Au4 Ga2 In1 Mg1 Y8 (P2/m, No. 10) was studied in N12 (remark: doubtful: it includes the strain energy of another functional's geometry), where its energy relative to the composition-weighted average of Y4Au2InGa and Y4Au2MgGa in their R-3m forms equals -1.387 meV/atom.